SnCoMnTi (F-43m), Mo atom occupying a Mn lattice site, 1/8 substitution / optB86b-vdW (remark: doubtful: it includes the strain energy of another functional's geometry) / substitution energy 1.07 eV
MnHfF6 (Fm-3m), Ta substituting for Hf, 1 in 4 / PBEsol / substitution energy 4.11 eV
Cs2MgSnTe4 (I-42m), (100) surface, 4.5 Å film / N12-SX / CBM depth below vacuum 3.05 eV
VAu6Cu (Pmmm), Zn substituting for Cu, 1 in 4 / PBEsol / substitution energy -0.48 eV